DFT results

[DFT (PBEsol)] MgCdZn3Se5 (R3m), (11-20) surface, 4.1 Å film: γ_surf = 0.32 J m⁻²
[DFT (PBE)] Ir4ZnAlB4 (C2/m), (110) surface, 11.3 Å film: work function φ = 4.40 eV